First-principles data

rhombohedral ScZn$_{3}$InO$_{6}$ (space group R3m, no. 160) by SevenNet-l3i5+D3(BJ) (machine-learned potential) => volume 12.7 Å³/atom
orthorhombic CdMgSe$_{2}$ (space group Pmc2$_{1}$, no. 26) by DFT (PBEsol) => volume 27.1 Å³/atom
monoclinic NaIn$_{2}$GaI$_{4}$ (space group P2/m, no. 10), -1.5% uniaxial strain parallel to [001] by PET-MAD-S 1.6 (machine-learned potential) => volume 38.0 Å³/atom
Au3Zn2 (space group I4/mmm) by r2SCAN meta-GGA => volume 16.0 Å³/atom
CsAuS (space group Cmcm) by DFT (PBEsol) => volume 32.6 Å³/atom
orthorhombic Mg$_{2}$Pd$_{2}$Al (space group Immm, no. 71), +1% uniaxial strain parallel to [001] by DFT (PBEsol) => volume 17.3 Å³/atom
orthorhombic Ga$_{4}$NAs$_{3}$ (space group Amm2, no. 38) by r2SCAN+SOC => volume 19.6 Å³/atom
Cs2SICl3Br2 (space group Fmm2) by MACE-MPA-0+D3(BJ) (machine-learned potential) => volume 34.3 Å³/atom
hexagonal BaCaAs$_{2}$ (space group P$\bar{6}$m2, no. 187) by HSE06 hybrid DFT => volume 31.5 Å³/atom
TaMo5 (space group Cmmm) by PET-OMat-S (machine-learned potential) => volume 16.1 Å³/atom
orthorhombic CaYCuSe$_{3}$ (space group Cmcm, no. 63) by HSE06 hybrid DFT => volume 23.4 Å³/atom
orthorhombic Eu$_{2}$Mg$_{4}$AgAu (space group Amm2, no. 38) by r2SCAN meta-GGA => volume 25.1 Å³/atom